Calculations on ordered BaTe0.25Se0.25S0.5 [No. 10] with r2SCAN+rVV10 yield a closest Ba–S contact distance of 3.20 Å, a closest Ba–Se contact distance of 3.34 Å and a closest Ba–Te contact distance of 3.40 Å.